Simulation summary

Q: What does r2SCAN-D4//ωB97X-D3(BJ) give for the gas-phase reaction HfCpCl3 + Si(OOH)(OSiH3)3 → Hf(OOSi(OSiH3)3)CpCl2 + HCl (second reactant: a molecular model of a hydroperoxide; surface modeled: silica) (remark: not checked against measurements; the saddle lies below the separated products; another of the model's groups binds in the highest saddle, which may lie too low)?
A: The activation enthalpy at 298 K (from separated reactants, singlet path) is -25.2 kJ/mol.